cinnabar (HgS) (P3221) (+1.5% uniaxial strain along [0001], other dimensions held) was studied in SCAN+rVV10, where its E_strain equals 0.889 meV per atom and its axial stress under uniaxial loading (tensile positive) equals 0.932 GPa.

Within r2SCAN meta-GGA, Li₂HgBr₂I₂ (P1) (remark: doubtful) is found to have a directionally averaged hole effective mass (harmonic mean) of 0.998 mₑ.

Within HSE06 hybrid DFT, calcium fluosilicate (CaSiF₆) (Fm3̄m) is found to have a me* of 0.63 mₑ.

Within r2SCAN meta-GGA, LaPd₅P (P4/mmm) is found to have a DOS within ~0.2 eV of EF of 0.408 states/eV per atom.

Within evGW@r2SCAN, HgSb2Se2Cl2 (C2/m) (+1.6% biaxial strain in the (001) plane) is found to have a theoretical band gap of 1.8 eV.

Within Stillinger-Weber (force field), Cd2Zn3SSe4 (R3m) (-4.5% biaxial strain in the (11-20) plane, other dimensions held) is found to have a lowest zone-centre optic mode frequency (negative when imaginary) of 48.44 cm⁻¹.

Within r2SCAN meta-GGA, MgRh5 (P-62m) is found to have a phonon contribution to the basal-plane electrical resistivity at 300 K of 33.37 μΩ-cm, an e-ph resistivity at 300 K (I ∥ c) of 26.25 μΩ-cm, an electron-phonon coupling parameter of 0.276 and an electron mean free path at 300 K of 4.852 nm.

Within HSE06 hybrid DFT, Sn₃GeO₈ (Pmmm) is found to have a theoretical smallest direct gap of 2.718 eV.

Within HSE06 hybrid DFT, TiV5Sb2 (P-4m2) is found to have a ΔEf of -0.4 eV atom⁻¹.

HfVN₂ (P6̄) was studied in DFT-LDA, where its DOS within ~0.4 eV of EF equals 0.623 states/eV per atom.

Within DFT (PBEsol), ZnGa₂STe₃ (P1) (remark: doubtful) is found to have a static εr of 13.

graphite (carbon) (P6₃/mmc) was studied in vdW-DF3-opt1, where its lowest zone-centre optic mode frequency (negative when imaginary) equals 48.30 cm⁻¹.

Within rev-vdW-DF2, SrMgAu₂Sn₂ (P3̄m1) is found to have a V/N of 24 Å³/atom.

Within HSE06 hybrid DFT, Ti3Au (I4/mmm) (on the lattice of Ti3Cu) is found to have a theoretical band gap of 0.0 eV. As measured, unstrained Ti3Au (A15, Pm-3n) has a band gap of 0 eV (a metal, no gap).

Ca₃Ga₂O₆ (I4/mmm) was studied in AM05, where its me* equals 0.38 mₑ.

Within PBE0, AgHg₂GaSe₄ (I4̄2m) is found to have a V/N of 27 Å³/atom.